According to DFT-PBEsol, Sb substituting for Cu in CuInTe2 in I-42d (1 in 8) (remark: doubtful) has a net spin magnetic moment per cell of 0.368 μB and a highest spin moment of any atom of 0.038 μB.
According to rSCAN, Ga substituting for Sn in WSnO4 in P213 (1 in 4) has a net spin magnetic moment per cell of 1 μB and a highest spin moment of any atom of 0.445 μB.
According to DFT (LDA), a neutral vacancy on the As sublattice (VAs) (site 4 of 4) in trigonal In5AlP2As4 in P3m1 (48-atom cell) (remark: doubtful) has a net spin magnetic moment per cell of 0.434 μB and a highest spin moment of any atom of 0.039 μB.
At the r2SCAN+rVV10 level, Fe replacing Si (FeSi) in orthorhombic Cu2HgSiS2Se2 in Fmm2 (1 in 4) shows a net spin magnetic moment per cell of 4 μB and a highest spin moment of any atom of 3.436 μB.
At the DFT-PBEsol level, Mn replacing Si (MnSi) in beta-yttrium pyrosilicate (1 in 6) shows a net spin magnetic moment per cell of 3 μB and a highest spin moment of any atom of 2.236 μB.
At the rVV10 level, a neutral vacancy on the C sublattice (VC) (next to 2 C) in monoclinic C3Se2Cl4 in P21/m (36-atom cell) shows a net spin magnetic moment per cell of 0.000 μB and a highest spin moment of any atom of 0.399 μB.
At the r2SCAN+D3(BJ) level, Ge replacing Al (GeAl) in hexagonal ordered Ga0.75Al0.25Se0.75S0.25 in P63mc (1 in 6) (remark: doubtful) shows a net spin magnetic moment per cell of 0.125 μB and a highest spin moment of any atom of 0.024 μB.
At the DFT (r2SCAN) level, In2Al9GeAs2Sb10 in P3m1 (middle pair) (remark: doubtful: the moment doesn't fit the electron count, so bands are partly filled on this k-mesh) shows a net spin magnetic moment per cell of 1.333 μB and a highest spin moment of any atom of 0.102 μB.